Calculated properties

formula	symmetry	theory	remark	energy of formation [eV per atom]
MgZn2In2O6	R3m, rhombohedral	optPBE-vdW	doubtful: it includes the strain energy of another functional's geometry	-1.83
W2Ti2Te5Se3	Pm	rVV10	-	-0.41
Ge2BiInTe5	Cm, monoclinic	LAK	doubtful: it includes the strain energy of another functional's geometry	-0.07
CsCl-type LuZn	-	MACE-MPA-0 (machine-learned potential)	-	-0.36
Na2BaSnCl6	R3, rhombohedral	DFT-PBEsol	-	-1.82
KCd2AlS4	I-42m, tetragonal	DFT-PBEsol	-	-0.92
TaNb2Mo5	I4/mmm	DFT (LDA)	-	-0.13
BeCdSn2Sb4	I-42m, tetragonal	DFT-HSE06	-	-0.06
TiRhAl6	P4/mmm, tetragonal	PET-OMAD-S (machine-learned potential)	-	-0.40
Ga3Al2P4Sb	R3m	DFT-HSE06	-	-0.50
ordered AlP0.6Sb0.4	I-4m2, tetragonal	r²SCAN+D4	-	-0.47
K2Na2PbO4	C2/m, monoclinic	DFT-HSE06	-	-1.19
TiTaW6	Amm2	DFT-PBEsol	-	-0.08
HfPdGeSi	Pmn2_1, orthorhombic	vdW-DF-C09	doubtful: it includes the strain energy of another functional's geometry	-0.44
CdPt5P	P4/mmm, tetragonal	DFT-PBEsol	-	-0.37
YScSeS	Cm, monoclinic	r²SCAN+rVV10	-	-2.13
TiRh2Al3	Pm	DFT-HSE06	-	-0.80
SnZn4Te2Se3	Cm	DFT-PBEsol	-	-0.44
Mg2KGaS4	I-42m, tetragonal	PET-MAD-S 1.6 (machine-learned potential)	-	-1.39
Sc6AlN7	Immm, orthorhombic	MACE-MPA-0 (machine-learned potential)	-	-1.81
BaNiCu	P-6m2, hexagonal	r²SCAN+rVV10	-	0.13
SrMoSe4	I4_1/a, tetragonal	PET-OMat-S (machine-learned potential)	-	-0.77
ordered Ta0.5Nb0.5C	Pmmn, orthorhombic	GAM	doubtful: it includes the strain energy of another functional's geometry	-0.03
Ca4BiSeSI	I-4m2, tetragonal	DFT (LDA)	-	-1.72
AlCo3Pt2	P2/m, monoclinic	PET-OMat-S (machine-learned potential)	-	-0.22
Y2LuAlO6	R-3, rhombohedral	DFT-r2SCAN	-	-3.64
ScInGa2N4	P3m1, trigonal	DFT-r2SCAN	-	-0.74
Cd3S2Se	P31m	PET-OMat-S (machine-learned potential)	-	-0.64
BaSrBiSbO6	Cm, monoclinic	DFT-PBEsol	-	-2.10
Na2HgBr2I2	P1, triclinic	WC	doubtful: it includes the strain energy of another functional's geometry	-1.07
MgScRh	I4mm	r²SCAN+rVV10	-	-0.61
Li2PbGeS4	I-42m, tetragonal	mBEEF	doubtful: it relaxed to a cell whose proportions differ from the given one's by over 8%	-0.93